First-principles data

Ba3Ti2O6 in I4/mmm, double counting: fixed, kelvin: 600 by PBEsol+DMFT at 600 K with a fixed double counting => relative DMFT spectral weight of the magnetic ions at the poorer gap edge (taken as 0 for no gap or a gap set by a wide band) 0.0 %
CuMn2InTe4 in I-42m by r2SCAN => magnetization M 0.0 μ_B/atom